Computed values

harmonic transition-state theory on r²SCAN+rVV10//rev-vdW-DF2 predicts that the reaction HCOOH* → HCO* + OH* on Ru(10-15) precovered with 5.9 C2H5 per nm² (1.35 nm² cell) (remark: the same calculation in rev-vdW-DF2 missed its lab check on clean surfaces' barriers; the layer has a lower arrangement that the search missed; the barrier may be too high, as the path starts above the reactants' lowest state; the layer rearranges into a higher form than its reference, and a lower one may exist; the search may have missed a lower arrangement of the layer; any barrier to entering the layer is left out) has a log10 of the reactive uptake coefficient at 300 °C, excluding site blocking by the layer of -5.0.
harmonic transition-state theory on optB88-vdW//rev-vdW-DF2 gives N2H4* → 2 NH2* on Mo(110) with 2.3 EtCp/nm² preadsorbed (cell cross-section 1.75 nm^2) (remark: the same calculation in rev-vdW-DF2 missed its lab check on clean surfaces' barriers; any barrier to entering the layer is left out) a log10 of the reactive uptake coefficient at 300 °C, excluding site blocking by the layer of 0.0.